formula & symmetry & system & theory & remark & result \\
\hline
PbSc2SnO6 & R3 & - & SevenNet-0 (machine-learned potential) & - & formation energy from the elements -2.5 eV per atom \\
Bi2Sb2S3Te3 (010) & Cm & 8.3 Å slab & r2SCAN meta-GGA & - & calculated band gap E_g 1.2 eV \\
Ga2AlP2As & P3m1 & Mg substituting for Al, 1 in 4 & DFT (PBEsol) & - & substitution energy 1.0 eV \\
GeSb2Se4 & R3m & - & PBE+D2 & doubtful: the gap is so narrow that the bands may be inverted & electron band mass 0.15 m_0 \\